Computed values

low-density amorphous InGaZnO4 (4.75 g/cm³), O atom (neighbours Ga at 1.82 Å (which has 4 O), Ga at 1.83 Å (4 O); 3.11 Å from the defect) at an O vacancy (charge 0; the missing O was bonded to 2 In, 1 Ga and 1 Zn; nearest metals Ga at 2.0 Å, Zn at 2.5 Å, In at 2.6 Å, In at 2.9 Å and Zn at 3.3 Å) by r2SCAN ΔSCF (remark: not checked against measurements; a learned potential made the glass) → O 1s chemical shift in binding energy, referenced to the average of all O sites in the defect-free film -0.45 eV